DFT results

MACE-MPA-0 (machine-learned potential) run on PdCs2I6 (space group Fm-3m, no. 225), +2% [110] uniaxial strain finished: volume = 44.9 Å^3/atom
GGA-PBE run on K3Cl2Br (space group P-6m2, no. 187), P-6m2 configuration, 25% heteroatomic pairs finished: volume = 33.8 Å^3/atom